Calculated properties

3C-SiC, Ca_C center, charge +2, Ca relaxed off the site, no free-carrier scattering, 1e20 defects/cm³; HSE06 (partly with r2SCAN force constants) + T-matrix and Boltzmann transport (remark: the same calculation in r2SCAN missed its lab check on dopants that give free carriers; the defect's scattering is probably a little low; may not be converged in the phonon mesh; from a small supercell, whose images affect the defect strongly); lattice contribution to thermal conductivity at 300 K including boundary scattering with Lb = 20 nm 26.6 W/mK; lattice contribution to thermal conductivity at 300 K including boundary scattering with Lb = 100 nm 51.7 W/mK; lattice contribution to thermal conductivity at 300 K including boundary scattering with Lb = 1000 nm 79.9 W/mK